r²SCAN run on NiRh2Zn3 (space group P-3m1) finished: plasma frequency = 5.52 eV, rms Fermi velocity = 6.15 ×10⁵ m/s, resistivity times mean free path = 11.1 ×10⁻¹⁶ Ω m², lowest plasma frequency = 4.98 eV, highest plasma frequency = 5.77 eV, resistivity times mean free path along best axis = 10.3 ×10⁻¹⁶ Ω m²